First-principles data

[r²SCAN+rVV10] clean (110) facet of W, Mo(CO)6 adsorbed on a full inhibitor layer of methanethiol (bound by MeSH → CH3S* + ½ H2; 8.1 per nm²), less one molecule per cell,, supercell area of 1.48 nm² (remark: the reference layer relaxed to a lower form): shortest O–H distance between the molecule and an inhibitor (O in the molecule, H in the inhibitor) = 2.57 Å, Mo height of the precursor above the pristine layer's top heavy atom = 3.9 Å, q_Bader of the adsorbed molecule = -0.10 e
[r²SCAN+rVV10] clean (110) facet of Mo, Mo(CO)6 adsorbed on a full inhibitor layer of octylphosphonic acid (bound by OctPO3H2 → PC8H18O3* + ½ H2; 5.9 per nm²), supercell area of 1.54 nm²: shortest O–H distance between the molecule and an inhibitor (O in the molecule, H in the inhibitor) = 2.60 Å, Mo height of the precursor above the pristine layer's top heavy atom = 3.9 Å, q_Bader of the adsorbed molecule = -0.07 e
[r²SCAN+rVV10] clean (100)-oriented TiN surface, Mo(CO)6 adsorbed on a full inhibitor layer of pyridine (bound by pyridine → C5H4N* + ½ H2; 4.5 per nm²), supercell area of 1.78 nm² (remark: its electronic state is in doubt): shortest O–H distance between the molecule and an inhibitor (O in the molecule, H in the inhibitor) = 2.39 Å, Mo height of the precursor above the pristine layer's top heavy atom = 3.2 Å, q_Bader of the adsorbed molecule = -0.14 e
[r²SCAN+rVV10] amorphous Al₂O₃ with 7.2×10¹⁴ OH/cm², MoO2Cl2 adsorbed on a full inhibitor layer of pinacolborane (bound by HBpin + H* → BC6H12O2* + H2; 2.7 per nm²), supercell area of 1.11 nm² (remark: one patch of a glass that a learned potential made; the slab has a lower form): shortest O–H distance between the molecule and an inhibitor (O in the molecule, H in the inhibitor) = 2.31 Å, Mo height of the precursor above the pristine layer's top heavy atom = -1.1 Å, q_Bader of the adsorbed molecule = -0.01 e
[r²SCAN+rVV10] clean (0001) facet of Ru, tricarbonyl(trimethylenemethane)ruthenium adsorbed on a full inhibitor layer of (dimethylamino)dimethyl(octyl)silane (bound by SiMe2(nOct)(NMe2) → SiC12H28N* + ½ H2; 1.9 per nm²), supercell area of 1.57 nm² (remark: it binds more strongly between the inhibitors): shortest O–H distance between the molecule and an inhibitor (O in the molecule, H in the inhibitor) = 2.47 Å, Ru height of the precursor above the pristine layer's top heavy atom = -5.1 Å, q_Bader of the adsorbed molecule = -0.10 e
[r²SCAN+rVV10] clean (111) facet of Cu, tricarbonyl(trimethylenemethane)ruthenium adsorbed on a full inhibitor layer of octylphosphonic acid (bound by OctPO3H2 → PC8H18O3* + ½ H2; 5.4 per nm²), supercell area of 1.48 nm²: shortest O–H distance between the molecule and an inhibitor (O in the molecule, H in the inhibitor) = 2.58 Å, Ru height of the precursor above the pristine layer's top heavy atom = 3.7 Å, q_Bader of the adsorbed molecule = -0.01 e